DFT results

α-Al2O3 in R-3c, No. 167, pair made of a N-on-O substitution and an Y-on-Al substitution (N_O–Y_Al) / r2SCAN / transition level ε(+/0) measured from the VBM 0.84 eV / transition level ε(0/-) measured from the VBM 2.57 eV
ilmenite-type TiMgO3, Mg antisite on the Ti site (Mg_Ti) / HSE06 / transition level ε(-/2-) measured from the VBM 1.43 eV / transition level ε(-/2-) measured down from the CBM 3.88 eV
SrCuScSe2S in Cmcm, Co on Sc's site / r²SCAN with HSE06 band edges / transition level ε(0/-) measured from the VBM 0.07 eV / transition level ε(0/-) measured down from the CBM 1.54 eV
tetragonal PrNaO2 in I41/amd, No. 141, Na antisite on the Pr site (Na_Pr) / HSE06 (remark: further charges may be stable; 4f levels left out) / transition level ε(0/2-) measured from the VBM 1.01 eV / transition level ε(0/2-) measured down from the CBM 3.73 eV
LiAsF6 in R-3, S on F's site / HSE06 (remark: further charges may be stable) / transition level ε(0/-) measured from the VBM 6.03 eV / transition level ε(0/-) measured down from the CBM 2.34 eV
tetragonal CdCuAgSiS4 in I-4, No. 82, Ag antisite on the Cd site (Ag_Cd) / r²SCAN with HSE06 band edges / transition level ε(0/-) measured from the VBM 0.16 eV / transition level ε(0/-) measured down from the CBM 1.96 eV
Sr2ZnSi2O7 in P-421m, Si on Zn's site / r²SCAN with HSE06 band edges (remark: further charges may be stable) / transition level ε(2+/0) measured from the VBM 4.64 eV / transition level ε(2+/0) measured down from the CBM 1.17 eV
orthorhombic HfO2 in Pca21, No. 29, pair made of a Sr-on-Hf substitution and a Ta-on-Hf substitution (Sr_Hf–Ta_Hf) / HSE06 (remark: some electrons of Sr_Hf–Ta_Hf(-5) may be the host's own; Sr_Hf–Ta_Hf(-5) may not be converged; some electrons of Sr_Hf–Ta_Hf(-6) may be the host's own; Sr_Hf–Ta_Hf(-6) may not be converged) / transition level ε(5-/6-) measured from the VBM 5.92 eV / transition level ε(5-/6-) measured down from the CBM 0.17 eV
diamond cubic Si in Fd-3m, Pt on Si's site next to Sn on Si's site / HSE06 / transition level ε(2+/+) measured from the VBM 0.06 eV / transition level ε(2+/+) measured down from the CBM 1.09 eV / transition level ε(+/0) measured from the VBM 0.36 eV / transition level ε(+/0) measured down from the CBM 0.78 eV / transition level ε(0/-) measured from the VBM 0.99 eV / transition level ε(0/-) measured down from the CBM 0.16 eV
Li4UO5 in I4/m, Co on U's site / HSE06 (remark: further charges may be stable) / transition level ε(+/2-) measured from the VBM 1.24 eV / transition level ε(+/2-) measured down from the CBM 2.79 eV / transition level ε(2-/3-) measured from the VBM 2.48 eV / transition level ε(2-/3-) measured down from the CBM 1.55 eV
wurtz-kesterite ZnCu2SiS4, Li-on-Zn substitution (Li_Zn) / HSE06 / transition level ε(0/-) measured from the VBM 0.17 eV / transition level ε(0/-) measured down from the CBM 2.88 eV
monoclinic SnCdAg2SeS3 in Cm, No. 8, In-on-Cd substitution (In_Cd) / DD-RSH-CAM / transition level ε(+/0) measured from the VBM 1.47 eV / transition level ε(+/0) measured down from the CBM 0.02 eV
rhombohedral Ga7Se10 in R32, No. 155, Cl-on-Se substitution (Cl_Se), 9d site (0.59, 0, 0) / r²SCAN+rVV10 with HSE06 band edges (remark: further charges may be stable) / transition level ε(+/-) measured from the VBM 1.72 eV / transition level ε(+/-) measured down from the CBM 0.83 eV
rhombohedral YRbS2 in R-3m, No. 166, Rb monovacancy (V_Rb) / r²SCAN+rVV10 with HSE06 band edges / transition level ε(+/0) measured from the VBM 0.34 eV / transition level ε(+/0) measured down from the CBM 2.93 eV / transition level ε(0/-) measured from the VBM 0.41 eV / transition level ε(0/-) measured down from the CBM 2.85 eV
bixbyite In2O3 in Ia-3, No. 206, pair made of a C-on-O substitution and a Zr-on-In substitution (C_O–Zr_In) / HSE06 (remark: at or just beyond a band edge in HSE06) / transition level ε(0/-) measured from the VBM 2.80 eV / transition level ε(0/-) measured down from the CBM -0.20 eV
orthorhombic AlGaSr2Se5 in Cmc21, No. 36, Se monovacancy (V_Se), at (0, 0.28, 0.02), Wyckoff 4a / DD-RSH-CAM (remark: further charges may be stable) / transition level ε(2+/0) measured from the VBM 2.05 eV / transition level ε(2+/0) measured down from the CBM 0.60 eV